Simulation summary

According to HSE06 ΔSCF on r²SCAN+rVV10 geometries, a C atom (in C5H5Ni; bonded to H, 2 C and Ni; one of 5 alike) of the adsorbed product of the step O-H* + NiCp2 → O-Ni(C5H5)* + CpH on hydroxylated (0001) surface of α-Al2O3 with a bridging OH density of 15.3 nm⁻² (adsorbate coverage of 0.73 per nm²) (remark: not checked against measurements; the product may have lower forms) has a C 1s CLS relative to C coordinated to 4 H in an isolated CH4 molecule of -2.20 eV.
According to PBEsol ΔSCF on r²SCAN+rVV10 geometries, a C atom (bonded to 3 F and C; one of 2 alike) of intact adsorbed hexafluoroacetylacetone (enol) on amorphous HfO2 with 6.7 F per nm² (coverage 0.84 per nm²) (remark: not checked against measurements; one small patch, and a learned potential made the glass; the surface is metastable, as it has a lower form; a bond of the surface opens) has a C 1s core-level shift relative to C bonded to 3 F and C in gas-phase Hhfac, averaged over 2 such atoms of -1.37 eV.